r2SCAN+rVV10 predicts that tetragonal GaFeCo$_{2}$ in P4/mmm has a density of states within about 0.2 eV of the Fermi level of 0.416 states/eV per atom, a mean Fermi velocity of 3.800 10⁵ m/s, a spin polarisation near the Fermi level of -8.26 % and a largest spin moment on one atom of 2.949 μB. PBEsol gives rhombohedral HgGeSb$_{2}$ in R$\bar{3}$m a lowest optical phonon at the zone centre (negative if imaginary) of 81.77 cm⁻¹. HSE06+BSE predicts that rhombohedral VSr$_{3}$PO$_{8}$ in R3m (at 5 GPa) has a binding energy of the lowest direct exciton of 2.010 eV, an energy of the lowest bright exciton of 4.260 eV and a refractive index at 589 nm with excitons of 1.901. PBEsol predicts that Ni3Si in Pm-3m has a volume of 10.4 Å³/atom. LDA predicts that rhombohedral In$_{7}$As$_{2}$P$_{5}$ in R3m (remark: doubtful: it includes the strain energy of another functional's geometry) has a formation energy of -0.21 eV/atom. r²SCAN gives MgAuZn2Se4 in I-42m a formation energy of -0.67 eV/atom. PBEsol+SOC predicts that orthorhombic Fe$_{2}$MgO$_{3}$ in Immm has a magnetic moment of 1.33 μB/atom. LDA gives tetragonal PdPtCuTa in I$\bar{4}$m2 a density of states within about 0.2 eV of the Fermi level of 0.859 states/eV per atom and a mean Fermi velocity of 2.492 10⁵ m/s.